{"formula": "aluminium", "sg": "Fm-3m, cubic", "case": "cleavage along a (111) plane doped with Ir at Al sites, 1 Ir per 4 primitive in-plane unit cells (planar density 3.63 × 10¹⁴ cm⁻²), electrically neutral cell, fracture plane between layers initially 2.30 Å apart", "xc": "r2SCAN+rVV10 on r2SCAN geometries", "remark": "not checked against measurements", "relaxed work of separation W_sep (both surfaces combined) [J m-2]": 2.37}
{"formula": "rhodium monosilicide", "sg": "Pnma, orthorhombic", "case": "stoichiometric composition", "xc": "r2SCAN + transition-state theory with r2SCAN vibrations", "remark": "this method missed its lab check on diffusion in compounds; a lower path may exist", "activation energy for net-transport (non-tracer) diffusion of whole formula units along the b axis at 300 °C [eV]": 4.21, "common logarithm of the b-axis net-transport diffusivity (not the tracer value) of whole formula units in cm²/s at 100 °C": -56.1, "common logarithm of the b-axis net-transport diffusivity (not the tracer value) of whole formula units in cm²/s at 300 °C": -36.3, "common logarithm of the b-axis net-transport diffusivity (not the tracer value) of whole formula units in cm²/s at 400 °C": -30.8, "Arrhenius prefactor for net mass transport of formula units along [010], non-tracer diffusivity [cm²/s]": 5, "pressure-derived activation volume V_a of the formula-unit mass-transport diffusivity (non-tracer), along [010] [atomic volumes]": 0.34}
{"formula": "Cl-for-O substitution in amorphous Ga-Zn oxide with 1 Ga to every 5 Zn", "case": "O site originally coordinated by Ga (1.84 Å) and three Zn (1.96, 2.06, 2.15 Å), E_F at the CBM, referenced to ½Cl₂ and ½O₂", "xc": "HSE06", "remark": "a learned potential made the glass; not checked against measurements; one site in one model; the ion has left its site, so it's more like an interstitial near a neutral vacancy", "defect formation energy E^f[X^q] for q = -1 [eV]": 1.92}
{"formula": "amorphous In-Ga-Zn-O (In:Ga:Zn = 3:1:2)", "case": "O atom (bonded to 2 In and 1 Ga; 3.02 Å from the defect) at an O vacancy holding one H (charge +1; as H on metal; the missing O was bonded to 2 In and 2 Zn; nearest metals Zn at 1.8 Å, In at 2.1 Å, In at 2.5 Å, Zn at 2.6 Å and In at 3.1 Å)", "xc": "LAK on r2SCAN geometries", "remark": "such values missed their lab check; a learned potential made the glass", "NQCC C_Q for ¹⁷O [MHz]": 4.23}
{"formula": "CaTiO₃ perovskite", "case": "biaxially strained (111) film, ε = -2%, space group P21/c", "xc": "HSE06 on r2SCAN+rVV10 geometries", "remark": "not checked against measurements", "calculated band-gap energy [eV]": 3.96}
{"formula": "(30-32) twin interface in WC with the WC-type structure", "xc": "RPBE", "remark": "not checked against measurements", "grain-boundary energy, γ_GB [J m-2]": 3.246}
{"formula": "ZrO₂ in the tetragonal P42/nmc phase with 6.25% lanthanum and 6.25% niobium substitution on the cation sublattice", "case": "on a (001) polar-phase template at 0% epitaxial strain, in its own energetically favored orientation, one Zr₂₈La₂Nb₂O₆₄ quasirandom configuration", "xc": "r2SCAN", "remark": "not checked against measurements", "mean high-frequency relative permittivity": 5.07}
{"formula": "amorphous ZrF4", "case": "reaction Zr* + F* + HCl(g) → ZrCl* + HF(g) at a top Zr atom (originally bonded to 6 F), 1.39 nm² cell", "xc": "ωB97M-V//r2SCAN+rVV10", "remark": "not checked against measurements; one site of one small amorphous model", "ΔE of ligand uptake [eV]": 0.28}
{"formula": "amorphous In-Zn oxide (In:Zn = 1:1)", "case": "O atom (bonded to 4 In; 2.57 Å from the defect) at an O vacancy holding two H (charge 0; as two H on metals; the missing O was bonded to 4 In; nearest metals In at 2.1 Å, In at 2.1 Å, In at 2.3 Å, In at 2.5 Å and In at 3.5 Å)", "xc": "r2SCAN", "remark": "such values missed their lab check; a learned potential made the glass; includes a lasting rearrangement of the glass", "NQCC C_Q for ¹⁷O [MHz]": 1.46, "asymmetry parameter η of the electric field gradient tensor": 0.42}
{"formula": "isolated neutral Kr–Ta diatomic system", "case": "most stable electronic state found", "xc": "scalar-relativistic r2SCAN", "gap from the lowest to the next electron configuration found with the atoms 1.6 Å apart [eV]": 0.30, "gap from the lowest to the next electron configuration found with the atoms 1.8 Å apart [eV]": 0.06, "gap from the lowest to the next electron configuration found with the atoms 2 Å apart [eV]": 0.01, "gap from the lowest to the next electron configuration found with the atoms 2.2 Å apart [eV]": 0.03, "gap from the lowest to the next electron configuration found with the atoms 2.4 Å apart [eV]": 0.03, "gap from the lowest to the next electron configuration found with the atoms 2.8 Å apart [eV]": 0.06}
{"formula": "gaseous SiOF(OH)", "case": "name: fluoro(hydroxo)oxosilicon", "xc": "binary-encounter-Bethe (BEB) theory on Hartree-Fock orbitals with an ωB97M-V threshold", "remark": "not checked against measurements", "electron-impact ionisation rate coefficient for Maxwellian electrons at kT = 2 eV [m³/s]": 6.7e-17, "electron-impact ionisation rate coefficient for Maxwellian electrons at kT = 3 eV [m³/s]": 6.8e-16, "electron-impact ionisation rate coefficient for Maxwellian electrons at kT = 5 eV [m³/s]": 5.4e-15, "electron-impact ionisation rate coefficient for Maxwellian electrons at kT = 10 eV [m³/s]": 3.4e-14}
{"formula": "amorphous-phase In₂O₃", "case": "In atom (with a share of the trapped electrons; neighbours O at 2.07, 2.12, 2.17 and 2.50 Å; nearest metal In at 2.89 Å; 1.9 Å from the defect) at an O vacancy holding one H (charge -1; as H on metal; the missing O was bonded to 3 In; nearest metals In at 1.4 Å, In at 1.9 Å, In at 2.3 Å, In at 3.1 Å and In at 3.8 Å)", "xc": "LAK on r2SCAN geometries", "remark": "such values missed their lab check, which had only other elements; a learned potential made the glass; metals trap two of the electrons, and in HSE06 such forms are almost never as stable as charge +1; the sign means little, as η is near 1", "¹¹⁵In NMR quadrupolar coupling parameter C_Q [MHz]": -171, "asymmetry parameter η of the electric field gradient tensor": 0.92}
{"formula": "diamond cubic elemental silicon", "case": "hafnium in an interstitial position, charge +1, spin 3/2, about Td symmetry, nucleus: Si with 4 Si at 2.34 to 2.36 Å, 4.54 Å from the atom with the most spin, mean of 12 alike", "xc": "HSE06", "remark": "the isotropic part lacks core polarization", "²⁹Si a_iso [MHz]": -5.07, "silicon-29 dipolar hyperfine coupling constant (A∥ − A_iso)/2 [MHz]": -0.09}
{"formula": "H interstitial near the SiO₂/Si(001) interface (model 2)", "case": "Δz = 0.4 Å into Si from interface 2, 2 Si bonded in the +1 state, 1 Si in the -1 state", "xc": "r2SCAN", "remark": "one site in one model; a metastable level in HSE06; the same calculation in HSE06 missed its lab check", "Fermi energy relative to the Si VBM at which charge states 0 and -1 are equally stable [eV]": 0.53}
{"formula": "splitting in aqueous solution, by the F⁻ anion with the NH₄⁺ cation, of the Si–N bond in the Si(OH)₃-NHSiH₃ cluster used to model silicon nitride", "case": "1 M pre-complexed etchant, +3 explicit H2O, associative route", "xc": "PBE0-D3(BJ)/SMD//B3LYP-D4", "remark": "this method missed its lab check; the change with temperature is unreliable; ωB97M-V's Si-N barriers are far below those from measured etch rates", "log₁₀(k_TST/s⁻¹) per bond (80 °C, [preassociated etchant] = 1 M)": 4.9}
{"formula": "an O vacancy near the interface of amorphous HfO2 on amorphous Al2O3", "case": "0.1 Å into the amorphous Al2O3 from interface 1, total charge 0, reaction: the O vacancy + H2 → 2 H on its cations", "xc": "RPBE", "remark": "one path at one site in one model; more than one step, with one saddle converged; a lower spin state wasn't relaxed; not checked against measurements", "E_TS − E_IS [eV]": 0.87, "barrier height for the reverse reaction [eV]": 1.73}